compound & space group & system & method & remark & result \\
\hline
BaTeS2 & Imm2 & electrons & r2SCAN with spin–orbit coupling & The undoped crystal's own electrons and holes change the coefficient by 10 μV/K or more up to 10¹⁸ per cm³ at 900 K, and the second set's often at heavier doping and lower temperature too. Those values hang on the gap, and on giving electrons and holes the same relaxation time. r2SCAN usually makes a gap too narrow. HSE06 gives these bands a gap of 1.64 eV & thermopower at 300 K for a doping level of 1e+18 cm⁻³ -551 uV/K; thermopower at 300 K for a doping level of 1e+19 cm⁻³ -355 uV/K; thermopower at 300 K for a doping level of 1e+20 cm⁻³ -176 uV/K; thermopower at 300 K for a doping level of 1e+21 cm⁻³ -69 uV/K \\
Cs2NaInCl6 & Fm-3m & - & r2SCAN+rVV10 & - & nearest-neighbour In–Cl distance 2.52 Å; nearest-neighbour Na–Cl distance 2.71 Å; nearest-neighbour Cs–Cl distance 3.70 Å \\
Cs$_{2}$NaMnF$_{6}$ & C2/m, no. 12 & - & r2SCAN+U & - & phonon free energy at 50 K 39 meV/atom; phonon free energy at 100 K 35 meV/atom; phonon free energy at 200 K 17 meV/atom; phonon free energy at 298 K -11 meV/atom; phonon free energy at 600 K -139 meV/atom; phonon free energy at 1000 K -366 meV/atom \\
MgZnNiF$_{6}$ & P$\bar{3}$1c, no. 163 & at 600 K & r2SCAN+U & - & lattice thermal conductivity along the a axis 3.5 W/m-K; κ$_{L}$,b 3.5 W/m-K; phonon thermal conductivity parallel to c 3.1 W/m-K \\
LiLaGe$_{2}$ & Pnma, no. 62 & - & r²SCAN & - & intrinsic resistivity at 300 K 83 uOhm cm \\
Sn$_{2}$SiF$_{8}$ & C2/m, no. 12 & n-type carriers & HSE06 with spin–orbit coupling & - & thermopower at 300 K for a doping level of 1e+18 cm⁻³ -670 uV/K; thermopower at 300 K for a doping level of 1e+19 cm⁻³ -472 uV/K; thermopower at 300 K for a doping level of 1e+20 cm⁻³ -276 uV/K; thermopower at 300 K for a doping level of 1e+21 cm⁻³ -93 uV/K \\
Al$_{6}$C$_{3}$N$_{2}$ & R$\bar{3}$m, no. 166 & - & r²SCAN & - & phonon free energy at 50 K 90 meV/atom; phonon free energy at 100 K 90 meV/atom; phonon free energy at 200 K 86 meV/atom; phonon free energy at 298 K 77 meV/atom; phonon free energy at 600 K 17 meV/atom; phonon free energy at 1000 K -114 meV/atom \\
SrGe2O5 & P-1 & - & r²SCAN & - & root-mean-square displacement of Sr along one axis at 0 K 0.039 Å; root-mean-square displacement of Ge along one axis at 0 K 0.034 Å; root-mean-square displacement of O along one axis at 0 K 0.054 Å \\